Formula	Case	Method	Remark	Direct non-radiative multiphonon capture cross-section for holes at 300 K, defect initially in charge state -1 [cm²]
monoclinic HfO2	indium dopant on a hafnium site neighboring an oxygen vacancy defect, on the O site with 3 Hf neighbours at a mean 2.08 Å, net spin 1 μB at charge 0 and 0 μB at charge -1	r²SCAN + one-dimensional multiphonon theory with HSE06 coupling	one charge is never the lowest (negative U); one vibration describes it poorly; the host also self-traps holes; other routes probably dominate; such values missed their lab check badly, and real capture can be far faster	1.5e-18